According to PBEsol on HSE06 geometries, a silicon vacancy neighboring vanadium incorporated on the silicon sublattice in 4H-SiC (space group P6₃mc) (4H polytype, charge -1, spin 1, on the hexagonal site of Si and the quasi-cubic site of Si, about Cs symmetry, nucleus: Si with 4 C at 1.83 to 1.91 Å, 3.68 Å from the atom with the most spin, mean of 2 alike) has a N↑ − N↓ in the atom's Voronoi cell of 0.013 electrons.
At the harmonic transition-state theory on optB88-vdW//rev-vdW-DF2 level, the elementary step RhF₆* → RhF₅* + F* on the H-precovered (12.6 per nm²) Si-terminated RhSi(011) surface of MnP type, axes b < a < c (lateral cell area: 1.58 nm²) (remark: the same calculation in rev-vdW-DF2 missed its lab check on clean surfaces' barriers; any barrier to entering the layer is left out; may be too fast, as any rise to the separated fragments isn't counted) shows a log10(s_r) at 300 °C, with s_r the reactive sticking coefficient without blocking by the layer of 0.0.
According to r²SCAN, an H atom (of a hydroxyl; nearest O at 0.989 and 1.70 Å; its O has Ga at 1.96 Å (which has 5 O), Ga at 2.09 Å (5 O), In at 2.19 Å (6 O)) at interstitial H (charge +1; as a hydroxyl; nearest metals Ga at 2.6 Å, Ga at 2.6 Å, In at 2.7 Å, Zn at 2.8 Å and Ga at 2.8 Å) in a-InGaZnO (In:Ga:Zn = 2:3:1) (remark: such values missed their lab check, which had only other elements; a learned potential made the glass; includes a lasting rearrangement of the glass) has a C_Q(²H) of 0.217 MHz and a quadrupolar asymmetry parameter η_Q of 0.03.
At the rev-vdW-DF2 level, CH₃CH₂OH* → CH₂CH₂OH* + H* on Ru(0001) already carrying 5.9 × 10¹⁴ Cl adatoms/cm² (lateral cell area: 1.02 nm²) (remark: the barrier may be too high, as the path starts above the reactants' lowest state) shows a transition-state C–H bond length for the bond being broken of 1.58 angstrom, an imaginary frequency of the transition state (magnitude, rigid slab) of 956 cm-1, a q_ads(TS), net Bader charge of -0.08 e and a ΔE_ZPE‡ for the forward reaction of -0.16 eV.
According to LC-ωPBE, a dangling bond on a Ga atom back-bonded to two Sb and one O, near the interface between Al₂O₃ and GaSb(001) terminated by Ga (0.2 Å into the GaSb from interface 1, the upper cation-terminated (001) face of GaSb against Al2O3, total charge 0, reaction: Ga• + HF → Ga-F + H) (remark: one path at one site in one model; the released atom ends up bonded, not free; an end point may not be fully relaxed; the products have a lower arrangement; not checked against measurements) has a relative energy of the final state (zero: separated neutral dangling bond and HF gas molecule) of -0.76 eV.
According to r2SCAN on HSE06 geometries, the Cu(Hf) defect in hafnon (HfSiO₄) (charge +1, spin 2, about C1 symmetry, nucleus: Si with 4 O at 1.60 to 1.71 Å, 4.11 Å from the atom with the most spin) (remark: a lower, rearranged state exists; the isotropic part lacks core polarization) has an isotropic part of the ²⁹Si hyperfine tensor of 7.37 MHz and an A_dip(²⁹Si) (A∥ = A_iso + 2A_dip) of -0.32 MHz.
According to DD-RSH-CAM, the Ptᵢ defect in zincblende BP has a nearest-neighbour Pt–B distance, charge state +2 of 1.95 angstrom, a nearest-neighbour Pt–B distance, charge state +1 of 1.99 angstrom and a nearest-neighbour Pt–B distance, charge state 0 of 2.01 angstrom.
According to r2SCAN+rVV10, the Alᵢ defect in MgZnSe₂ (space group P4̄m2) (alloy with an ordered atomic arrangement) has a QTAIM charge of the Al atom with the defect in the +3 charge state of 2.25 e, a QTAIM charge of the Al atom with the defect in the +1 charge state of 0.74 e, a QTAIM charge of the Al atom with the defect in the 0 charge state of 1.24 e and a QTAIM charge of the Al atom with the defect in the -1 charge state of 0.93 e.
At the HSE06-D3//r2SCAN+rVV10 level, dicobalt hexacarbonyl tert-butylacetylene adsorbed on chlorinated rutile TiO2(110), with 2.6 terminal Cl and 2.6 bridging Cl per nm² (coverage 0.44 per nm², intact) (remark: not checked against measurements; depends on the slab's thickness) shows an electronic adsorption energy ΔE_ads, exothermic negative of -1.47 eV.
According to ωB97M-V/SMD//B3LYP-D4, the F⁻ cleavage of the Si-O bond in Si(C₂H₅)(CH₃)₂-OSiH₃ in aqueous solution, a cluster representing a silylated oxide or low-k film (microsolvated by 3 extra waters, 1 mol/L etchant, direct reaction without forming an adduct, not the most favorable path found) (remark: this method missed its lab check) has an effective activation Gibbs energy at 25 °C (maximum rise above the lowest preceding minimum, reactants included) of 91.4 kJ mol⁻¹.
According to HSE06 on r2SCAN geometries, an In atom (bonded to 4 O; 3.51 Å from the defect) at an O vacancy (charge 0; the missing O was bonded to 1 In, 1 Ga and 2 Zn; nearest metals Ga at 1.6 Å, Zn at 1.7 Å, In at 2.1 Å, Zn at 2.6 Å and Ga at 3.3 Å) in a-InGaZnO (In:Ga:Zn = 1:1:4) (remark: such values missed their lab check, which had only other elements; a learned potential made the glass) has a ¹¹⁵In quadrupolar coupling constant C_Q of -200 MHz.
At the ωB97M-V//ωB97X-D3(BJ) level, the reactant adduct in the vapor-phase ligand-exchange step NiCl₂ + Al(C₂H₅)₃ → Ni(C₂H₅)Cl + Al(C₂H₅)₂Cl (on the triplet surface) (remark: not checked against measurements) shows a H(298 K) − ΣH(free reactants, 298 K) of -30.6 kJ mol⁻¹.
According to rev-vdW-DF2, subsurface interstitial H under the Si-terminated PtSi(011) surface (axes b < a < c, the most weakly bound atom of an adsorbed layer of 10.1 H atoms/nm² (8 per cell), with the others left on the surface, most stable site 2.37 to 4.73 Å deep) has a largest atomic displacement in the host lattice caused by all the cell's hydrogen atoms together of 0.38 angstrom and a total strain energy of the substrate in the simulation cell, arising from all its H atoms of 0.67 eV.
At the r2SCAN on rescaled PBEsol geometries level, a freestanding (111) thin film (t = 1.2 nm) of Ni (space group Fm3̄m) (6-layer slab) (remark: not checked against measurements) shows an energy ΔE above the bulk crystalline phase (T = 0 K) of 0.231 eV per atom and an energy relative to bulk, normalised to the nominal surface area (T = 0 K) of 2.11 J/m².
At the r²SCAN level, an In atom (bonded to 5 O; 3.83 Å from the defect) at an O vacancy (charge +2; the missing O was bonded to 1 Ga and 3 Zn; nearest metals Zn at 1.7 Å, Zn at 2.4 Å, Ga at 2.4 Å, Zn at 3.0 Å and Ga at 3.3 Å) in a-InGaZnO (In:Ga:Zn = 1:1:2) (remark: not checked against measurements; a learned potential made the glass; includes a lasting rearrangement of the glass; without the cell's charged background, about 0.2 eV higher per unit of positive charge; with the core hole its sign may differ) shows an initial-state In 1s core-level binding energy shift relative to the In average in the defect-free film of 0.46 eV and an initial-state ΔBE(In 1s) vs. the same atom without the defect of 0.55 eV.
At the HSE06 on r2SCAN+rVV10 geometries level, HfO₂ in the antipolar Pbca structure, dual-substituted on the cation sublattice with 6.25% Sc and 3.12% Mo (fully relaxed Hf₂₉Sc₂MoO₆₄ supercell, one special quasi-random structure) (remark: not checked against measurements) shows an energy above the polar orthorhombic phase (Pca2_1) of -8.7 meV per formula unit.